Computed values

At the HSE06 level, CMn₂Zn(10-10) (P6₃/mmc) (7.3-Å-thick slab) shows a density of states N(E) averaged over approximately EF ± 0.2 eV of 0.280 states/eV per atom and a maximum local spin moment of 3.657 Bohr magnetons.
At the LDA level, BaHg₂ (Imma) shows a density of states N(E) averaged over approximately EF ± 0.2 eV of 0.694 states/eV per atom.
At the HSE06 level, the (001) surface of MgLa2 (Cmcm) (8.6 Å film) (remark: doubtful: the cells may differ in a second way, such as a distortion that only some of them made, so their differences needn't come from the stated change) shows a density of states N(E) averaged over approximately EF ± 0.2 eV of 1.264 states/eV per atom.
According to HSE06, LaCoBC (P4/nmm) (remark: doubtful: the cells may be in different spin or electronic states, so their differences needn't come from the stated change) has a density of states N(E) averaged over approximately EF ± 0.2 eV of 0.353 states/eV per atom, an electron spin polarization in an energy window around EF of -51.46 % and a maximum local spin moment of 1.543 Bohr magnetons.
According to BEEF-vdW, nickel monoboride(001) (Pnma) (11.8-Å-thick slab) has a density of states N(E) averaged over approximately EF ± 0.2 eV of 0.415 states/eV per atom.
At the HSE06 level, a thin (10-11)-oriented layer of BiF₆Fr₂ (thickness ≈ 8 Å, indices referred to the ordered cell, Br substituted for the outermost F) shows a density of states N(E) averaged over approximately EF ± 0.2 eV of 0.134 states/eV per atom.
According to r²SCAN+SOC, SnV₇(100) (I4/mmm) (4.3-Å-thick slab) has a density of states N(E) averaged over approximately EF ± 0.2 eV of 1.050 states/eV per atom.
At the r²SCAN+SOC level, ZrAsS (Immm) shows a density of states N(E) averaged over approximately EF ± 0.2 eV of 0.178 states/eV per atom.
At the r²SCAN+SOC level, the (110) surface of AuBi (Fm-3m) (14.4 Å film) shows a density of states N(E) averaged over approximately EF ± 0.2 eV of 0.496 states/eV per atom.
At the HISS level, GaIn₈Sn₆(10-11) (R-3) (13.6-Å-thick slab) shows a density of states N(E) averaged over approximately EF ± 0.2 eV of 0.371 states/eV per atom.
At the LDA level, AlNiRu (Cmcm) shows a density of states N(E) averaged over approximately EF ± 0.2 eV of 0.909 states/eV per atom.
According to optB88-vdW, Ir₃Ru(0001) (P6₃/mmc) (10.9-Å-thick slab) has a density of states N(E) averaged over approximately EF ± 0.2 eV of 1.216 states/eV per atom.